HSE06 predicts that interstitial C in Al7BN8 [Cm] (an ordered alloy) (remark: a lower state may be missing; a charge may not be stable; the host's gap may be too narrow; this method missed its lab check) has a double donor level (1+/2+) above E_v of 2.44 eV, a double donor level (1+/2+) below E_c of 2.60 eV, a donor level (0/1+) above E_v of 2.66 eV and a donor ionization energy (0/1+) of 2.38 eV.

r2SCAN+rVV10 with HSE06 band edges + a hydrogenic model with r2SCAN's band mass predicts that the Hf_Sb defect in monoclinic BiSbTe3 [P2/m] (ordered alloy) (remark: an unsure finite-size correction; spin-orbit coupling matters here, and is left out; less sure for a partly filled d or f shell; this method missed its lab check) has a donor level (0/1+) above E_v of 0.60 eV and a donor ionization energy (0/1+) of 0.00 eV.

r2SCAN gives the Sb_Zn defect in ZnTe (most stable geometry for each charge state) (remark: one charge would lose its carrier to a band; not checked against measurements) a double donor level (1+/2+) above E_v of -0.16 eV, a pressure derivative of the (+2/+1) level position above the valence-band maximum of -14 meV/GPa and a linear pressure coefficient of E_CBM − ε(+2/+1) of 115 meV/GPa.

HSE06 predicts that the Co_Y defect in rhombohedral YOF [R-3m] (remark: less sure for a partly filled d or f shell; a charge may not be stable; the carriers may be the host's own; the host's gap may be too narrow; this method missed its lab check) has a triple acceptor level (3-/2-) above E_v of 6.41 eV and a triple acceptor level (3-/2-) below E_c of 0.23 eV.

r2SCAN predicts that La on Zr's site next to Nb on Zr's site in monoclinic ZrO2 [P21/c] (in its lowest form at each charge) (remark: its two charges lie on unlike sites or axes; not checked against measurements) has an acceptor ionization energy (1-/0) of 3.38 eV, a pressure derivative of the (0/-1) level position above the valence-band maximum of 11 meV/GPa and a linear pressure coefficient of E_CBM − ε(0/-1) of -10 meV/GPa.

r2SCAN predicts that the (Vac_O–Ag_Zn) defect complex in ZnO (total spin moment of 1 μB in the +2 charge state and 0 μB in the +1 charge state) (remark: one charge would lose its carrier to a band; this method missed its lab check) has a double donor level (1+/2+) above E_v of -0.45 eV and a double donor level (1+/2+) below E_c of 1.70 eV.

DD-RSH-CAM predicts that the Al_Ti defect in rhombohedral ordered PbZr0.5Ti0.5O3 [R3m] (remark: this method missed its lab check) has a transition level (1-/1+) above E_v of 0.64 eV.

HISS predicts that the (H_i–P_C) defect complex in 4H-SiC (hexagonal C site, spin moment 0 μB in charge state +2 and 1 μB in charge state +1, metastable in charge state +2) (remark: one charge is never the lowest (negative U); the pair isn't bound at some charges; this method missed its lab check) has a double donor level (1+/2+) above E_v of 2.08 eV and a double donor level (1+/2+) below E_c of 1.60 eV.

HSE06 predicts that the (H_i–Ti_Si) defect complex in beta-Si3N4 (spin magnetic moments of 1 and 0 μB in charge states 0 and -1, respectively, metastable in charge state 0) has an acceptor ionization energy (1-/0) of 1.96 eV and an acceptor level (1-/0) below E_c of 3.81 eV.

HSE06 predicts that the Pd_B defect in cubic BN [F-43m] (remark: less sure for a partly filled d or f shell; the host's gap may be too narrow) has a double acceptor level (2-/1-) above E_v of 4.51 eV and a double acceptor level (2-/1-) below E_c of 1.28 eV.

DD-RSH-CAM predicts that the Sc_Ge defect in orthorhombic GeSe (remark: less sure for a partly filled d or f shell; a charge may not be stable; this method missed its lab check) has a donor level (0/1+) above E_v of 1.23 eV, a donor ionization energy (0/1+) of 0.07 eV, an acceptor ionization energy (1-/0) of 1.29 eV and an acceptor level (1-/0) below E_c of 0.02 eV.

HSE06 gives C on Si's site next to Sb on Si's site in diamond cubic Si [Fd-3m] (net spin 0 μB at charge +1 and 1 μB at charge 0) (remark: the pair isn't bound at some charges) a donor level (0/1+) above E_v of 1.02 eV and a donor ionization energy (0/1+) of 0.12 eV.

r2SCAN with HSE06 band edges predicts that Rh on Zn's site in Zn4SeS3 [P-43m] (an ordered alloy) (remark: less sure for a partly filled d or f shell; the host's gap may be too narrow) has a donor level (0/1+) above E_v of 0.69 eV, a donor ionization energy (0/1+) of 2.35 eV, an acceptor ionization energy (1-/0) of 2.19 eV and an acceptor level (1-/0) below E_c of 0.85 eV.

HSE06 gives Sr on In's site in InAl3P4 [P-43m] (an ordered alloy) (remark: a charge may not be stable; the host's gap may be too narrow; not checked against measurements) a triple donor level (2+/3+) above E_v of 0.01 eV, a triple donor level (2+/3+) below E_c of 2.39 eV, a transition level (0/2+) above E_v of 0.28 eV and a transition level (0/2+) below E_c of 2.12 eV.

r2SCAN with HSE06 band edges predicts that the Pb_Mg defect in tetragonal MgF2 (remark: spin-orbit coupling matters here, and is left out; the host's gap may be too narrow) has a donor level (0/1+) above E_v of 2.91 eV, a donor ionization energy (0/1+) of 6.56 eV, an acceptor ionization energy (1-/0) of 9.12 eV and an acceptor level (1-/0) below E_c of 0.35 eV.

r2SCAN with HSE06 band edges gives a vanadium-for-carbon substitution in orthorhombic Si2CN4 [Aea2] (remark: less sure for a partly filled d or f shell; an unsure finite-size correction; the carriers may be the host's own; a charge may not be stable; the host's gap may be too narrow; this method missed its lab check) a triple acceptor level (3-/2-) above E_v of 5.04 eV and a triple acceptor level (3-/2-) below E_c of 0.73 eV.

DD-RSH-CAM predicts that the I_Sb defect in GaSb (remark: an unsure finite-size correction; spin-orbit coupling matters here, and is left out; a charge may not be stable) has a transition level (2-/0) above E_v of 0.88 eV and a transition level (2-/0) below E_c of 0.13 eV.

r2SCAN gives Ga on As's site next to S on As's site in zinc-blende GaAs [F-43m] (in its lowest form at each charge) (remark: the spin is unsure) a donor level (0/1+) above E_v of 0.07 eV, a pressure derivative of the (+1/0) level position above the valence-band maximum of -5 meV/GPa and a linear pressure coefficient of E_CBM − ε(+1/0) of 116 meV/GPa.

HISS predicts that the Sc_Hf defect in zircon-type HfSiO4 (total spin moment of 2 μB in the +1 charge state and 1 μB in the 0 charge state) (remark: the same atoms are lower as another defect; this method missed its lab check) has a donor level (0/1+) above E_v of 0.66 eV and a donor ionization energy (0/1+) of 7.55 eV.

r2SCAN+rVV10 on r2SCAN geometries predicts that interstitial Ni in amorphous Si2N2O (averaged over the lowest-energy site in each cell) (remark: not checked against measurements; a learned potential made the glass; the guest binds to a flaw of the glass in some cells) has a double donor level (1+/2+) above E_v of 0.33 eV, a donor level (0/1+) above E_v of 1.15 eV and an acceptor ionization energy (1-/0) of 2.55 eV.

DD-r2SCAN predicts that the (H_i–Sn_Ga) defect complex in GaN (spin magnetic moments of 1 and 0 μB in charge states +1 and 0, respectively, metastable in charge state +1) (remark: one charge is never the lowest (negative U)) has a donor level (0/1+) above E_v of 1.36 eV and a donor ionization energy (0/1+) of 2.34 eV.

G0W0@r2SCAN + r2SCAN+rVV10 relaxation energies predicts that the Ru_Pb defect in rock salt PbSe (remark: spin-orbit coupling matters here, and is left out; less sure for a partly filled d or f shell; a doubtful quasiparticle; not converged with the cell's size; not checked against measurements) has a donor level (0/1+) above E_v of 0.64 eV.

r2SCAN predicts that the Al_N defect in AlN (total spin moment of 2 μB in the +2 charge state and 3 μB in the +1 charge state) (remark: this method missed its lab check) has a double donor level (1+/2+) above E_v of 2.19 eV and a double donor level (1+/2+) below E_c of 2.72 eV.

DD-r2SCAN gives the (Vac_O–C_N) defect complex in sinoite (Si2N2O) (most stable geometry for each charge state) (remark: not checked against measurements) an acceptor ionization energy (1-/0) of 3.67 eV, a pressure derivative of the (0/-1) level position above the valence-band maximum of 17 meV/GPa and a linear pressure coefficient of E_CBM − ε(0/-1) of 46 meV/GPa.